Computed values

copper peroxide (CuO<sub>2</sub>) in #227, +1% equibiaxial strain in (001) / PBE / net magnetic moment 0.33 μB per atom
ScVBr6 in P-31m / PBE+D3(BJ) / formation energy -1.48 eV per atom
GeO in Cmce / r2SCAN+rVV10 / volume 14.6 Å³ per atom
SnGeSTe in #160 / r2SCAN / mean electron effective mass 0.23 electron masses
Fe3GeS4O in P-6m2, on the lattice of V3GeS4O / PBEsol / net magnetic moment 1.24 μB per atom
SbAlSe<sub>2</sub>Te in #160 / HSE03 / theoretical band gap 0.40 eV
SnSiO<sub>4</sub> in #216 / r2SCAN (remark: doubtful: it includes the strain energy of another functional's geometry) / formation energy -2.18 eV per atom
K10N3I in P-6m2, +3.6% uniaxial strain along [0001] / PBEsol / lattice constant a 10.31 Å / lattice constant c 5.629 Å / density 1.793 g/cm³ / mean distance to the nearest neighbour 2.915 Å / shortest distance from I to its first shell of neighbours 4.025 Å / longest distance from I to its first shell of neighbours 4.025 Å
WSnO<sub>4</sub> in #52, -1.2% equibiaxial strain in (010) / PBEsol / theoretical band gap 0.57 eV [experimental value: unstrained WSnO4 (α (orthorhombic), Pnna): band gap 1.7 eV (indirect, approximate)]
Hf2ZrNbO8 in Amm2, +4.5% shear strain between [001] and [010] / PBEsol / mean distance to the nearest neighbour 2.047 Å / shortest distance from Hf to its first shell of neighbours 2.036 Å / longest distance from Hf to its first shell of neighbours 2.565 Å
NaLiNi2O4 in C2/m, +2% biaxial strain in the (001) plane, other dimensions held / PBE / net magnetic moment 0.25 μB per atom
ScGe<sub>2</sub>SbTe<sub>5</sub> in #156, [11-20], [0001] shear strain component = +0.75% / rev-vdW-DF2 / hole mass (harmonic mean over directions) 0.128 m_e / energy relative to the unstrained cell 0.172 meV/atom / shear stress 0.248 GPa
Si<sub>5</sub>C<sub>4</sub>Sn in #160, at 20 gigapascals / PBEsol / density 4.588 g/cm³ / mean distance to the nearest neighbour 1.822 Å / shortest distance from Sn to its first shell of neighbours 2.074 Å / longest distance from Sn to its first shell of neighbours 2.074 Å / change in volume -19.70 %
Au3AsS3 in R3c / PBEsol / formation energy -0.06 eV per atom
Sr<sub>2</sub>ZrPbO<sub>6</sub> in #83, at the lattice parameters of Sr<sub>2</sub>ZrSnO<sub>6</sub> / HSE06@PBE / theoretical smallest direct gap 3.547 eV
chalcopyrite silver indium sulfide, -3% equibiaxial strain in (110) / r2SCAN+rVV10 / hole mass (harmonic mean over directions) 0.383 m_e